Compound & Symmetry & Case & Theory & Remark & Result \\
\hline
amorphous mixed oxide of indium, gallium and zinc in the atomic proportions 1:2:1 & - & O atom (bonded to 3 Ga and 1 Zn at 1.88 to 2.29 Å), sample 8, generated by quenching, no defect introduced & HSE06 on r²SCAN geometries & such values missed their lab check; a learned potential made the glass & quadrupole coupling C_Q of ¹⁷O 3.50 MHz \\
HfCp(NMe2)3 adsorbed on hydroxylated monoclinic ZrO2(-111), with 4.5 bridging OH per nm² & - & adsorbed as the whole molecule, 0.75 per square nanometre & ωB97M-V//r²SCAN+rVV10 & not checked against measurements; partly dissociated, with a bond stretched by over 18%; at best metastable, as a reacted form is lower in r2SCAN+rVV10; a bond of the surface opens & adsorption energy (negative if bound) -2.02 eV \\
hexagonal 2H-MoTe$_2$ (P63/mmc) with Te sites 1% occupied by Sb (2.6×10²⁰ dopants/cm³) & - & periodically doped bulk layered solid, neutral dopants, cell held at the pristine r2SCAN+rVV10 size and shape, no spin-orbit interaction & TASK on r²SCAN+rVV10 geometries & the same calculation in HSE06 missed its lab check; the sampled k-points may miss some valleys & rise of the absorption edge 0.007 eV \\
a single Fe adatom at a B step (with a triangular microfacet) of Ir(111) & - & - & GGA-PBEsol & - & energy at the step's foot relative to the terrace -0.819 eV \\
gas-phase dissociation CrO2(OH)(OtBu)⁺ → CrO(OH)(OtBu)⁺ + O & - & - & ωB97M-V//ωB97X-D3(BJ) & not checked against measurements; the double hybrid and the other functionals disagree; the ion is at best metastable & dissociation energy at 0 K 2.88 eV \\
Si(110):H (one H per top Si atom) plus 9.6 nm⁻² of extra H & - & recoil ejection of H from the surface, topmost H, bonded to 1 surface Si atom, initial velocity along the outward normal, 1.25 nm² supercell, T = 0 K & HSE06 on r²SCAN geometries & the same calculation in r2SCAN missed its lab check on differences between elements' cohesive energies & frozen-atom removal energy (to take neutral H far away with every atom frozen) 3.71 eV \\
HfO2 & Pca21 & Ti on Hf's site, charge -2, spin 1, about C1 symmetry, nucleus: O with 3 Hf at 2.03 to 2.14 Å, 3.55 Å from the atom with the most spin & r²SCAN on HSE06 geometries & the electron may be partly the host's own; in a test radical the isotropic part was over 25% off the all-electron value & isotropic ¹⁷O hyperfine coupling a -3.38 MHz; axial ¹⁷O hyperfine coupling b (A∥ = a + 2b) -0.71 MHz \\
amorphous mixed oxide of indium, gallium and zinc in the atomic proportions 4:1:1 & - & O atom (of those within 4 Å) whose 1s level changes most at an O vacancy (charge +2) & r²SCAN ΔSCF & not checked against measurements; a learned potential made the glass; without the cell's charged background, about 0.2 eV higher per unit of positive charge; some sites include a lasting rearrangement of the glass & core-level O 1s binding-energy shift (relative to its element's mean in the defect-free film, mean over the 6 sites where it's bonded to 4 In) 0.28 eV; core-level O 1s binding-energy shift (relative to its element's mean in the defect-free film, mean over the 4 sites where it's bonded to 1 In, 1 Ga and 1 Zn) 0.23 eV \\
a C vacancy near the interface of Al2O3 on 4H-SiC(0001) & - & 1.4 Å into the 4H-SiC from interface 1, the Si face, (0001), of 4H-SiC against Al2O3, at a site bonded to 4 Si & HSE & one site in one model; the defect moves or rebonds away from this site & net spin moment (charge state +3) 1 μB; shortest distance across the vacancy, Si-Si (charge state +3) 3.14 Å; largest Hirshfeld spin of one atom, on Si (charge state +3) 0.52 μB \\
C2H5 adsorbed on Ru(0001) precovered with 1.9 (Cp) per nm² & - & 1.59 nm² cell & RPBE//rev-vdW-DF2 & the same calculation in rev-vdW-DF2 missed its lab check on clean surfaces; the clean surface's cell may differ in width & change in adsorption energy from the clean surface (positive if weaker) 0.34 eV \\
the gas-phase protolysis Co(acac)2 + CH3CH(CH3)OH → Co(CH3CH(CH3)O)(acac) + Hacac & - & Hacac: acetylacetone (enol), acac: acetylacetonate & collision-limit rate theory on PBE0-D3(BJ)//ωB97X-D3(BJ) & the same calculation in ωB97M-V missed its lab check on rates; no saddle was found, and the real rate may be far lower & log10 of an upper bound on the rate constant in cm³ molecule⁻¹ s⁻¹ (100 °C, high-pressure limit) -23.8; log10 of an upper bound on the rate constant in cm³ molecule⁻¹ s⁻¹ (200 °C, high-pressure limit) -20.4; log10 of an upper bound on the rate constant in cm³ molecule⁻¹ s⁻¹ (300 °C, high-pressure limit) -18.2; log10 of an upper bound on the rate constant in cm³ molecule⁻¹ s⁻¹ (400 °C, high-pressure limit) -16.7 \\
galena (lead sulfide) & Fm$\bar{3}$m, #225 & gadolinium substituting for lead (Gd$_{\mathrm{Pb}}$), each chemical potential set to the energy per atom of the pure element & HSE & the guest's 4f shell is frozen; not checked against measurements & formation energy with Fermi level in mid gap -4.36 eV; most stable charge with Fermi level in mid gap 1 e; formation energy with Fermi level at valence band top (charge +1) -4.76 eV \\
wz-GaN:Zn,Ti with 16.7% Zn and 16.7% Ti as percentages of all cation sites & - & (0001)-oriented film at -2% epitaxial strain, biaxial, one Ga$_{32}$Zn$_8$Ti$_8$N$_{48}$ special quasirandom structure, uniform switching through the hexagonal layered (h-BN-type) phase & r²SCAN & not checked against measurements & switching barrier 507.6 meV per formula unit; energy of the reversed state relative to the start, with the dopants left in place 0.1 meV per formula unit; spontaneous polarization (half the charge switched along c) 137.8 μC/cm² \\
hydroxylated wurtzite ZnO(0001), with 5.6 bridging OH per nm² & - & C atom (in C2H7O3Sn; bonded to 3 H and O; one of 2 alike) of the adsorbed product of the step O-Sn(OMe)3* + H2O → O-Sn(OH)(OMe)2* + MeOH (earlier: Sn(OMe)4 monomer binds at O-H and loses OMe as MeOH), coverage 0.92 per nm² & r²SCAN on r²SCAN+rVV10 geometries & the slab has an unscreened polarization field; the product may have lower forms & Bader charge of C (ground state) 0.58 e; Bader charge of C (with the core hole, counting its charge) -0.55 e; adsorbate's gain of Bader electrons with the core hole (which overstates the charge transfer) 0.16; range of the initial-state C 1s shifts over the like atoms (highest less lowest) 0.22 eV \\
gaseous SnClBr & - & name: bromochlorotin & G0W0@ωB97X-D3(BJ)//ωB97X-D3(BJ) & - & binding energy of occupied level 1 (counted from the highest, with levels of like energy grouped) 9.9 eV \\
GaF3(01-12) at its fivefold site & - & ligand transfer F* + AlH(CH3)2 → H* + AlF(CH3)2, which hands H to a top Ga atom (originally bonded to 5 F), 2.01 nm² cell & r²SCAN+rVV10 & - & length of the new H-Ga bond in the product 1.60 Å \\